Computed values

compound; space group; case; functional; remark; result
Mo4Rh5Zn; P4/mmm; (101) surface, 8.1 Å film; MACE-MPA-0 (machine-learned potential); -; surface energy γ 2.42 J/m^2
MoRh2Co; I4/mmm; -; r²SCAN; -; formation energy from the elements -0.13 eV atom⁻¹
ScNbO4; I4_1/a; -; LAK; doubtful: it includes the strain energy of another functional's geometry; formation energy from the elements -3.45 eV atom⁻¹
ordered Mg0.75Zn0.25Se; P-43m; -; GGA-PBEsol; -; bulk modulus B 51 GPa
Mn2CoO6; C2/m; -; r²SCAN; not the ground state; max. atomic spin moment ms 2.688 μ_B
MoPt2; Cmcm; neutral O interstitial, 36-atom cell, Pt-rich; r²SCAN; -; formation energy 1.31 eV
Ba2YPdO6; Fm-3m; La substituting for Y, 1 in 4; r²SCAN; -; density of states N(E) averaged over approximately EF ± 0.4 eV 0.781 states/eV per atom
CuGaAl; P4/nmm; -; DFT-LDA; -; density of states N(E) averaged over approximately EF ± 0.2 eV 0.289 states/eV per atom
ordered SiSe0.5S0.5; P1; -; RPA@r2SCAN; -; E_mix (ref. SiSe and SiS, both Cmc21) 9.841 meV per atom
Rb2ScAgF6; I4/mmm; O_F, 1-in-18 replacement; SevenNet-l3i5 (machine-learned potential); -; substitutional energy 3.29 eV
ordered In0.25Al0.75Sb0.75As0.25; P1; -; PET-OMat-S (machine-learned potential); -; formation energy from the elements -0.18 eV atom⁻¹
Nb3Au2; I4/mmm; (110) surface, 7.2 Å film; r2SCAN+SOC; doubtful: it includes the strain energy of another functional's geometry; surface energy γ 1.86 J/m^2